Computed values

Mo3S5Te (Cm) / rev-vdW-DF2 (remark: doubtful: it includes the strain energy of another functional's geometry) / formation energy -0.89 eV/atom
Sr2RuGa (R3m), +1.5% isotropic strain within the (0001) plane / rev-vdW-DF2 / volume 33.0 Å³/atom
ZrRuZnIn (F-43m), cell parameters taken from ZrCoZnIn / r²SCAN-L / calculated band gap 0.00 eV
TaPtS3Se (P3m1) / rVV10 (remark: without LO-TO splitting) / highest zone-center phonon 332 cm-1